[r2SCAN] In2GaSb3 (space group No. 44), -4.5% uniaxial strain along [010]: longest distance from In to its first shell of neighbours = 2.817 Å, mean transverse strain = 1.179 %
[PBEsol+SOC] AuScZn2 (space group No. 225) (remark: doubtful: it includes the strain energy of another functional's geometry): energy of formation = -0.48 eV/atom
[PET-OMat-S (machine-learned potential)] SnCdSeTe (space group No. 99): volume = 29.0 Å³/atom
[PBE0@PBE] Ba2ZrPbO6 (space group No. 225), -0.75% biaxial strain in the (111) plane: calculated band gap = 4.74 eV
[PBEsol] Co2GeSi (space group P21), -0.8% biaxial strain in the (100) plane: volume = 11.2 Å³/atom
[PBEsol] LiAlS2 (space group P3m1): calculated band gap = 1.43 eV
[r2SCAN+rVV10] MnGeSSe (space group No. 31): density of states within about 0.2 eV of the Fermi level = 0.033 states/eV per atom, spin polarisation near the Fermi level = -12.15 %, largest spin moment on one atom = 4.455 μB
[PBE+U] Ba2SrCrO5 (space group No. 140): volume = 17.1 Å³/atom
[PBE] CoCrS2Br2, freestanding sheet, +0.5% biaxial strain in its plane: net moment = 0.50 μB/atom
[PBE+D3(BJ)] GaS (space group No. 186), +3.38% shear strain between [1-100] and [11-20]: lowest optical phonon at the zone centre (negative if imaginary) = 15.05 cm⁻¹, mean electronic relative permittivity = 6.546, long-wavelength refractive index (mean over directions) = 2.558; vs measured: unstrained GaS (P63/mmc): refractive index = 2.715 (at 633 nm); unstrained GaS (hexagonal, P63/mmc): electronic permittivity = 5.3 (along c)
[PBE] In3Na5O4 (space group No. 12): density of states within about 0.4 eV of the Fermi level = 0.236 states/eV per atom
[PBEsol] LaPd2Si3 (space group No. 191), on the lattice of LaPd2Ga3 (remark: without LO-TO splitting): top optical phonon = 319 cm-1
[PET-OMAD-S (machine-learned potential)] K2SbNbO6 (space group No. 123): volume = 12.7 Å³/atom
[PBEsol] Cu2ScAlO4 (space group No. 187), -1.5% biaxial strain in the (11-20) plane: lattice constant a = 3.004 Å, lattice constant c = 22.39 Å, density = 4.926 g/cm³, mean distance to the nearest neighbour = 1.856 Å, shortest distance from Sc to its first shell of neighbours = 2.044 Å, longest distance from Sc to its first shell of neighbours = 2.055 Å
[PBE+D3(BJ)] In4Se3S (space group No. 156): elastic constant C13 = 13.72 GPa, elastic constant C33 = 34.78 GPa, elastic constant C44 = 10.38 GPa
[PBEsol] Zr2CB (space group P4/mmm): volume = 13.5 Å³/atom
[HSE06@PBE] Zn2SSe (space group P-4m2): calculated smallest direct gap = 2.507 eV
[PBEsol] MgZnCd2O4 (space group No. 36), -3.6% biaxial strain in the (010) plane, other dimensions held: energy relative to the unstrained cell = 30.04 meV/atom, mean in-plane stress, positive in tension = -9.977 GPa
[PBEsol] TiTa (space group No. 221): volume = 16.8 Å³/atom
[PBEsol] Ti2W5 (space group No. 69), +0.75% uniaxial strain along [001]: longest distance from W to its first shell of neighbours = 2.752 Å, mean transverse strain = -0.217 %
[PBEsol] CuAu-ordered Ga2PAs, on the lattice of Al2PAs: calculated smallest direct gap = 0.940 eV; vs measured: GaP0.5As0.5 (alloy, F-43m): smallest direct gap = 2.04 eV (polycrystal, 1e+17 carriers per cm³, 300 K, electroreflectance)
[PBE] SiGe (space group No. 156): lattice constant a = 3.954 Å, lattice constant c = 12.96 Å, density = 3.813 g/cm³, mean distance to the nearest neighbour = 2.405 Å
[r2SCAN] Ti4PtNi3Si4 (space group No. 6), +1.2% biaxial strain in the (001) plane: volume = 13.6 Å³/atom
[PBE] Ni2HgSn (space group P-3m1): energy of formation = -0.01 eV/atom
[HSEsol] NaAlTe2 (space group No. 140), +1.5% uniaxial strain along [100]: calculated smallest direct gap = 1.971 eV
[LAK] Li2IBr (space group No. 123): volume = 25.0 Å³/atom
[PET-OMat-S (machine-learned potential)] MgCuO2 (space group No. 187): volume = 11.2 Å³/atom
[PBE] Nb2CN (space group No. 44), +1% biaxial strain in the (001) plane: lattice constant a = 3.037 Å, lattice constant b = 5.792 Å, lattice constant c = 5.179 Å, density = 7.722 g/cm³, mean distance to the nearest neighbour = 2.239 Å, shortest distance from C to its first shell of neighbours = 2.255 Å
[MACE-MPA-0 (machine-learned potential)] Li2MgPb (space group No. 225): lowest optical phonon at the zone centre (negative if imaginary) = 111.8 cm⁻¹
[PBE+D3(BJ)] Sb2AlP2As (space group No. 8), on the lattice of Sb2GaP2As (remark: doubtful: the gap is so narrow that the bands may be inverted): mean electron mass = 0.35 m_e
[PBE] HfZrSiGeO8 (space group No. 119), -3% uniaxial strain along [110]: lattice constant a = 6.663 Å, lattice constant c = 6.187 Å, density = 6.035 g/cm³, mean distance to the nearest neighbour = 1.771 Å, shortest distance from O to its first shell of neighbours = 1.648 Å, longest distance from O to its first shell of neighbours = 1.751 Å
[HSE06@PBE] Ga2TeSe, freestanding sheet, -1% uniaxial strain in its plane, at right angles to a shortest lattice vector: calculated smallest direct gap = 1.891 eV